[transition-state theory on rev-vdW-DF2//r²SCAN+rVV10] bare WC(0001), ending in W, reaction Ru(EtCp)2 → C14H17Ru* + H* (by C-H scission; Ru(EtCp)2 = bis(ethylcyclopentadienyl)ruthenium) at a full inhibitor layer of (dimethylamino)trimethylsilane (bound by SiMe3(NMe2) → SiC4H12N* + CH3*; 1.1 per nm²), 0.88 nm² cell, gas at 10 Pa (remark: not checked against measurements; an unconfirmed saddle; with estimated vibrations): log k_b (base 10, backward reaction, s⁻¹) at 250 °C = 3.9, log10 of the reaction probability at 250 °C = -1.7
[transition-state theory on ωB97M-V//r²SCAN+rVV10] chlorinated monoclinic HfO2(-111), with 2.3 terminal Cl and 6.9 bridging Cl per nm², aniline adsorbed, 1.31 nm² cell, gas at 10 Pa (remark: not checked against measurements; includes the strain of a crowded layer): base-10 logarithm of the equilibrium fractional coverage of the intact adsorbate at 250 °C, without reactions = -6.8
[transition-state theory on ωB97M-V//r²SCAN+rVV10] β-Si3N4(0001) with 6.0 OH and 6.0 NH per nm², carrying the product of O-H* + RuCpEt(CO)2 → O-Ru(C5H5)(CO)2* + C2H6, reaction Ru(C5H5)(CO)2* + H2 → RuH(C5H5)(CO)2* + H* (with that H on an atom that held the fragment), at a gas pressure of 10 Pa, in a 1.50 nm² simulation cell (remark: not checked against measurements; a product has no bond to the surface, and might desorb; other bonds change too; the slab has a lower form): log k_b (base 10, backward reaction, s⁻¹) at 250 °C = -6.7
[r²SCAN+rVV10] wurtzite CoO(0001) with 5.7 bridging OH per nm² (a model of cobalt's native oxide), reaction C6H11O* + H* → C6H12O at a full inhibitor layer of 3-hexyne (bound by hexyne + H* → C6H11*; 2.8 per nm²), 1.40 nm² cell (remark: this method missed its lab check on layers' densities and losses; the saddle may be that of another motion): activation energy = 1.76 eV
[r²SCAN+rVV10] clean W(110), reaction Mo(NtBu)2(NMe2)2 → Mo(NtBu)2(NMe2)* + NMe2* (Mo(NtBu)2(NMe2)2 = bis(tert-butylimido)bis(dimethylamido)molybdenum) at a full inhibitor layer of aniline (bound by aniline → C6H6N* + ½ H2; 2.7 per nm²), 1.48 nm² periodic slab model: r‡(Mo–N) for the reacting atoms = 2.87 angstrom, r‡(N–W) for the reacting atoms = 3.74 angstrom
[transition-state theory on optB88-vdW//r²SCAN+rVV10] clean TiN(100), dicarbonyl(cyclopentadienyl)(ethyl)ruthenium adsorbed on a full inhibitor layer of acetylacetone (enol) (bound by Hacac → C5H7O2* + ½ H2; 3.4 per nm²), at a gas pressure of 10 Pa, in a 1.78 nm² simulation cell (remark: not checked against measurements; its electronic state is in doubt; with estimated vibrations): base-10 logarithm of the equilibrium fractional coverage of the intact adsorbate at 250 °C, without reactions = -8.5
[transition-state theory on ωB97M-V//r²SCAN+rVV10] OH-terminated amorphous SiO₂ (4.1 OH nm⁻²), HfCl4 adsorbed on a full inhibitor layer of (dimethylamino)dimethyl(octyl)silane (bound by SiMe2(nOct)(NMe2) + H* → SiC10H23* + C2H7N; 2.8 per nm²), less one molecule per cell,, 1.45 nm² periodic slab model (remark: not checked against measurements; one patch of a glass that a learned potential made; the reference layer relaxed to a lower form; the slab has a lower form; with estimated vibrations): Arrhenius E_a for molecular desorption at 250 °C = 1.06 eV, log10 of the molecular desorption rate constant in s⁻¹ at 150 °C = 4.8, log10 of the molecular desorption rate constant in s⁻¹ at 250 °C = 7.3, log10 of the molecular desorption rate constant in s⁻¹ at 350 °C = 8.9
[transition-state theory on rev-vdW-DF2//r²SCAN+rVV10] clean Cu(111), reaction [C4H9S]* + Ru(PhEt)(Et-chd) → [C4H9S]Ru(PhEt)* + Et-chd (Ru(PhEt)(Et-chd) = (1-ethyl-1,4-cyclohexadiene)(ethylbenzene)ruthenium) at a full inhibitor layer of butanethiol (bound by BuSH → C4H9S* + ½ H2; 6.1 per nm²), at a gas pressure of 10 Pa, in a 1.48 nm² simulation cell (remark: not checked against measurements; from a constrained structure, not a true saddle; its electronic state is in doubt; with estimated vibrations): lg(k/s⁻¹) for the reaction starting from the adsorbed state, 250 °C = -60.7
[transition-state theory on optB88-vdW//r²SCAN+rVV10] bare Ru(0001), RuO4 adsorbed on a full inhibitor layer of diethyl sulfide (bound by Et2S → C2H5S* + C2H5*; 2.5 per nm²), 1.57 nm² cell, gas at 10 Pa (remark: not checked against measurements; the adsorbed precursor has a lower state, perhaps behind a barrier; the inhibitors move aside, over an unknown barrier; with estimated vibrations): base-10 logarithm of the equilibrium fractional coverage of the intact adsorbate at 250 °C, without reactions = 0.0
[r²SCAN+rVV10] H-terminated Ge(100)-(2×1), one H per surface dimer atom, aniline adsorbed, 1.28 nm² periodic slab model: d_min(C_molecule–H_surface) = 2.61 angstrom
[r²SCAN+rVV10] bare Co(0001), dicarbonyl(cyclopentadienyl)(ethyl)ruthenium adsorbed, 0.84 nm² cell: dipole moment change per cell upon adsorption (positive end outward = positive) = 0.60 e Å, adsorbate-induced work function shift = -1.29 eV, shift in the adsorption energy due to zero-point vibrations = -0.05 eV, ΔS_ads^harm at 250 °C, 1 bar = -221 J/(mol K)
[transition-state theory on rev-vdW-DF2//r²SCAN+rVV10] (110)-oriented Mo with a (2×1) superstructure of O in threefold hollows (one O per two surface Mo atoms), (cyclopentadienyl)tris(dimethylamido)hafnium adsorbed, at a gas pressure of 10 Pa, in a 1.12 nm² simulation cell (remark: not checked against measurements; crowded by its periodic images): base-10 logarithm of the equilibrium fractional coverage of the intact adsorbate at 250 °C, without reactions = -6.5